Cd₂TiSnO₆ (space group R3), neutral Ti vacancy, vs. pure elements, 40 atoms/cell
functional: SevenNet-l3i5 (machine-learned potential)
E_form: 13.90 eV

CaMgFeH6 (space group F-43m), Al substituting for Fe, 1 in 4
functional: HSE06
calculated widest DOS gap near the Fermi level EF: 3.306 eV
calculated energy gap between occupied and unoccupied states: 0.000 eV